1. NaLiNb2O6 in No. 146: SevenNet-0 (machine-learned potential) LiNbO3–NaNbO3 mixing energy (R-3 endmembers as reference) 6.287 meV atom⁻¹